DFT results

monoclinic C20H8N2S4 [P21/c]; r2SCAN+D3(BJ); computed direct gap Eg,dir: 2.021 eV
cubic Zr6AlSnC2 [Fm-3m]; HSE; computed band gap Eg: 0.00 eV
triclinic W3OsS4 [P-1]; GGA-PBEsol; ΔHf: -0.28 eV atom⁻¹
tetragonal Hf4ZrMn5 [P4/mmm], magnetic moments reversed on every other (100) plane; v2-sregTM; density of states N(E) averaged over approximately EF ± 0.4 eV: 1.310 states/eV per atom; maximum local spin moment: 0.615 μB
tetragonal Hf2Pd2GaBi [P-4m2]; BLYP; mean atomic volume: 22.2 A^3/atom
rhombohedral Al8PAs5Sb2 [R3m], +1% biaxial strain parallel to (11-20), zero out-of-plane strain; r2SCAN+D3(BJ); computed direct gap Eg,dir: 1.053 eV
monoclinic VSSe [Cm], using the MoSSe cell parameters; r2SCAN+D3(BJ); average nearest-neighbor distance ⟨dNN⟩: 2.391 Å; V-site bond length averaged over the 6 nearest neighbours: 2.420 Å
monoclinic Pb4S3Te [C2/m], -0.75% uniaxial deformation along [100]; GGA-PBEsol; total energy per atom referenced to zero strain: 0.250 meV atom⁻¹; tension-positive uniaxial stress: -0.365 GPa
orthorhombic CrTiH5 [Immm]; r2SCAN+rVV10; computed band gap Eg: 0.00 eV
tetragonal SrCaF4 [P4/mmm], (001) plane strained biaxially by -1%; r²SCAN; mean atomic volume: 14.6 A^3/atom
triclinic C10H8ClN3 [P-1]; r2SCAN+D3(BJ); directionally averaged hole effective mass (harmonic mean): 4.182 m_0
Cd2Zn2Se3Te [C2], +0.5% biaxial strain in the (001) plane; GW (G₀W₀@r2SCAN); computed band gap Eg: 1.68 eV
rhombohedral Si5C2Ge3 [R3m]; PET-OMAD-S (machine-learned potential); ΔHf: 0.30 eV atom⁻¹
tetragonal Sc2HfZr3Zn6 [I4mm], +2% biaxial strain parallel to (001), zero out-of-plane strain; r²SCAN; average nearest-neighbor distance ⟨dNN⟩: 2.896 Å; min. Zr–1NN distance: 2.892 Å; d_max from Zr to its first coordination shell: 2.938 Å
Rb2KAg3Sb2 [R-3m]; HSE (remark: doubtful); conduction-band effective mass: 0.35 m_0
MnIr2Al4 [R-3m]; r²SCAN; lowest zone-center optical phonon frequency (negative if imaginary): 88.63 cm-1